With ωB97M-V/C-PCM//B3LYP-D4, we obtain for H$_3$PO$_4$-induced splitting of SiF$_3$-OSi(OH)$_3$ (SiO$_2$ model cluster) at its Si–O bond with H$_3$O⁺ as co-reactant under aqueous conditions (3 additional explicit water molecules, 1 M preassociated etchant, associative pathway) (remark: this method missed its lab check) a free energy of the pre-reaction complex with respect to the isolated reactants at 25 °C of 37.2 kJ/mol, a relative free energy ΔG of the adduct IM1 at 25 °C (separated reactants taken as zero) of 40.3 kJ/mol, a Gibbs free energy of TS2 (Si–O bond formation) relative to the separated reactants at 25 °C of 61.7 kJ/mol, a Gibbs free energy of the second intermediate (adduct) relative to the separated reactants at 25 °C of 58.5 kJ/mol, a relative Gibbs energy of intermediate 3 (adduct, 25 °C, separated reactants = 0) of 68.4 kJ/mol and a Gibbs free energy change at 25 °C on going from the separated reactants to transition state 4 (breaking of the Si-O bond) of 68.5 kJ/mol.
With harmonic transition-state theory on optB88-vdW//rev-vdW-DF2, we obtain for the reaction Pt(CH3)3(Cp)* → Pt(CH3)3* + (Cp)* on Si-terminated PtSi(011) (axes b < a < c) precovered with 3.8 N(CH3)2 per nm² (simulation cell of 1.58 nm² in the surface plane) (remark: the same calculation in rev-vdW-DF2 missed its lab check on clean surfaces' barriers; DFT didn't follow the whole path; may be too fast, as any rise to the separated fragments isn't counted) a log10 k$_{fwd}$ (s⁻¹) at 200 °C of -0.3, a log10 k$_{fwd}$ (s⁻¹) at 300 °C of 1.8, a log10 k$_{fwd}$ (s⁻¹) at 400 °C of 3.3 and a log10(s$_r$) at 300 °C, with s$_r$ the reactive sticking coefficient without blocking by the layer of -10.5.